We ran r²SCAN on SnGe7Si4 (P3m1) and found that its lattice parameter a is 3.987 Å and its unit-cell edge length c is 19.82 Å. We ran GGA-PBEsol on Ga2CS (R3m) and found that its lattice parameter a is 3.504 Å, its unit-cell edge length c is 18.35 Å, its mass density is 4.684 g/cm³, its average nearest-neighbor distance ⟨d_NN⟩ is 2.086 Å and its shortest interatomic contact is 1.971 Å. When Cr2NiTe4 (C2/m, #12) is calculated with GGA-PBE, the lattice parameter a is 13.47 Å, the unit cell dimension b is 3.952 Å, the unit-cell edge length c is 6.827 Å, the mass density is 7.050 g/cm³, the average nearest-neighbor distance ⟨d_NN⟩ is 2.691 Å and the β (conventional cell) is 119.2 °. We ran GGA-PBE on a film with its surfaces parallel to the (110) planes of potassium (K) (film thickness ~11 Å) and found that its lattice parameter a is 5.241 Å, its unit cell dimension b is 7.412 Å, its average nearest-neighbor distance ⟨d_NN⟩ is 4.539 Å and its geometric thickness (center to center of the outermost atoms) is 7.454 Å. We ran GGA-PBEsol on PbNa (P4/mmm, #123) and found that its lattice parameter a is 3.369 Å, its unit-cell edge length c is 4.834 Å, its mass density is 6.965 g/cm³, its average nearest-neighbor distance ⟨d_NN⟩ is 3.369 Å and its shortest interatomic contact is 3.369 Å. We ran GGA-PBE on BaCaMg2Zn2 (Amm2) and found that its lattice parameter a is 9.709 Å, its unit cell dimension b is 6.240 Å, its unit-cell edge length c is 10.54 Å, its mass density is 3.711 g/cm³, its average nearest-neighbor distance ⟨d_NN⟩ is 3.080 Å and its average bond length from Mg to its 12 closest atoms is 3.314 Å. When the point defect N_{O} (site 4 of 6) in Zn5CdO6 (P3m1, #156) (1 of 18 replaced) is calculated with GGA-PBE, the lattice parameter a is 3.324 Å, the unit-cell edge length c is 16.40 Å, the average of the 4 shortest interatomic distances from the doping site is 1.961 Å and the ΔV_atom/V_atom is -0.207 %. We ran r²SCAN on CoNi2Si6 (Immm) and found that its lattice parameter a is 3.768 Å, its unit cell dimension b is 5.345 Å and its unit-cell edge length c is 11.34 Å.